When the reaction O-H* + InMe3 → O-InMe2* + CH4 (InMe3 = trimethylindium) at a full inhibitor layer of (dimethylamino)trimethylsilane (bound by SiMe3(NMe2) + H* → SiC3H9* + C2H7N; 2.5 per nm²) on amorphous HfO2 with 6.7 OH per nm² (1.19 nm² cell) is calculated with r2SCAN+rVV10 (remark: not checked against measurements; one patch of a glass that a learned potential made), the ETS − E(separated reactants) is -0.24 eV, the ETS − EIS, with the adsorbed state as initial state (IS) is 0.52 eV, the ΔE‡ shift of the TS level by the inhibitor (inhibited − uninhibited, best site on each) is 0.58 eV, the energy of the adsorbed products relative to the separated reactants is -1.06 eV and the ΔE, separated reactants → separated products is -1.84 eV.